{"formula": "the reaction Rh(acac)(cod)* → Rh(cod)* + acac* on Rh(111) precovered with 23.5 B per nm²", "case": "1.57 nm² cell, acac: acetylacetonate, cod: 1,5-cyclooctadiene", "xc": "harmonic transition-state theory on r2SCAN+rVV10//rev-vdW-DF2", "remark": "the same calculation in rev-vdW-DF2 missed its lab check on clean surfaces' barriers; the surface itself rearranges; an adsorbed state may be short-lived; the layer has a lower arrangement that the search missed; the barrier may be far too high, as the path may not begin at the reactant's lowest pose; the saddle has no imaginary mode on a rigid slab; the search may have missed a lower arrangement of the layer; DFT didn't follow the whole path; the saddle is mainly another motion than the bond's breaking; the slab's lower magnetic state isn't used; may be too fast, as any rise to the separated fragments isn't counted", "log10 of the forward rate constant in s⁻¹ at 200 °C": 7.4, "log10 of the forward rate constant in s⁻¹ at 300 °C": 8.4, "log10 of the forward rate constant in s⁻¹ at 400 °C": 9.1}